First-principles data

Formula & Symmetry & Case & Method & Result \\
\hline
La$_4$Fe$_3$O$_{12}$ & P$\bar{1}$, triclinic & - & r2SCAN+U & mean atomic volume 12.5 Å^3/atom \\
Cs$_2$HfSe$_3$ & C2/m, monoclinic & - & DFT-PBE & magnetic moment 0.00 μB per atom \\
LaTaSiO$_6$ & P$\bar{1}$, triclinic & NSP calculation & DFT-PBE & ΔH$_f$ -3.06 eV/atom \\
KVMoO$_6$ & P$\bar{1}$, triclinic & - & DFT-HSE06 & computed smallest direct gap 4.15 eV \\